Computed values

At the harmonic transition-state theory on r2SCAN+rVV10//rev-vdW-DF2 level, the conversion of adsorbed NH₃ to adsorbed NH₂ plus adsorbed hydrogen on Ru(10-15) covered beforehand by 1.2 DMBD per nm² (1.69 nm² cell, dmbd: 2,3-dimethylbutadiene) (remark: the same calculation in rev-vdW-DF2 missed its lab check on clean surfaces' barriers; any barrier to entering the layer is left out) shows a common logarithm of the reaction probability per surface collision from the gas phase at 300 °C, layer blocking not included of 0.0.

At the harmonic transition-state theory on RPBE//rev-vdW-DF2 level, the reaction Ti(CH3)2Cp2* → Ti(CH3)2(Cp)* + (Cp)* on Si-terminated C54-TiSi2(111) precovered with 13.2 H per nm² (1.82 nm² cell) (remark: the layer has a lower arrangement that the search missed; the surface itself rearranges; counts from the reactant's rearranged layer; the top may be too high, as its layer is in a higher form than the reactant's; the search may have missed a lower arrangement of the layer; may include a further rebuilding of the surface; a lower path may have been missed; may be too fast, as any rise to the separated fragments isn't counted) shows a common logarithm of the reaction probability per surface collision from the gas phase at 300 °C, layer blocking not included of -27.6.

According to harmonic transition-state theory on r2SCAN+rVV10//rev-vdW-DF2, the MoF₅* → MoF₄* + F* step on Mo₃Si(110) with Si termination and 14.8 F per nm² preadsorbed (1.35 nm² of surface per periodic cell) (remark: the same calculation in rev-vdW-DF2 missed its lab check on clean surfaces' barriers; the layer has a lower arrangement that the search missed; the surface itself rearranges; the layer rearranges into a higher form than its reference, and a lower one may exist; may include a further rebuilding of the surface; only an estimate, as no saddle converged; may be too fast, as any rise to the separated fragments isn't counted) has a common logarithm of the reaction probability per surface collision from the gas phase at 300 °C, layer blocking not included of -8.6.

At the harmonic transition-state theory on rev-vdW-DF2 level, the reaction Ru(chd)(CO)3* → Ru(chd)(CO)2* + CO* on Al-terminated RuAl(100) precovered with 14.9 Al per nm² (1.61 nm² cell, chd: 1,3-cyclohexadiene) (remark: this method missed its lab check on clean surfaces' barriers; the saddle has no imaginary mode on a rigid slab; the layer is metastable; may be too fast, as any rise to the separated fragments isn't counted) shows a log10 of the reactive sticking probability at 300 °C of 0.0.